Task: estimate the rev-vdW-DF2 result for the Si-terminated Mo<sub>3</sub>Si(110) surface with one Si atom at 3.2 Å depth replaced by Hf.
Answer: height of the hafnium atom over the uppermost atoms of the pristine surface -3.14 Å, displacement Δr of Hf from its nominal lattice site 0.09 Å, minimum Hf–Mo interatomic distance 2.72 Å, AIM atomic charge q_Hf 1.01 e and maximum host-atom displacement Δr<sub>max</sub> 0.19 Å